Computed values

crystal; symmetry; theory; ΔE_f [eV/atom]
VSeBr; C2/m, No. 12; r2SCAN+rVV10; -1.09
C21H13CdNO4; P-1, No. 2; r2SCAN+rVV10; -0.21